Within HSE06, the In2Ag2Ba(100) surface [P4/nmm] (d_slab = 4.8 Å) (remark: doubtful: it includes the strain energy of another functional's geometry) is found to have a surface energy of 0.62 J/m². The (11-20) surface of Na2TiTeO6 [R-3] (10.8 Å film) was studied in r²SCAN, where its surface energy equals 1.16 J/m². Within HSEsol, the (110) surface of YPtPdIn [F-43m] (11.8 Å film) (remark: doubtful: it includes the strain energy of another functional's geometry) is found to have a surface energy of 1.20 J/m². the NiIr2Ca2(100) surface [Immm] (d_slab = 8.7 Å) was studied in r²SCAN, where its surface energy equals 1.46 J/m². Within r²SCAN, the (110) surface of YScCu [I4mm] (9.4 Å film) is found to have a surface energy of 1.10 J/m². the SnAg2STe2(100) surface [Cmc2_1] (d_slab = 19.9 Å) was studied in HSE06, where its surface energy equals 0.08 J/m². Within HSE06, the (110) surface of Zr2AuB2 [Cmmm] (6.1 Å film) (remark: doubtful: it includes the strain energy of another functional's geometry) is found to have a surface energy of 2.70 J/m². Within HISS+SOC, the orthorhombic AlAgO2(100) surface (d_slab = 13.4 Å) (remark: doubtful: it includes the strain energy of another functional's geometry) is found to have a surface energy of 1.23 J/m².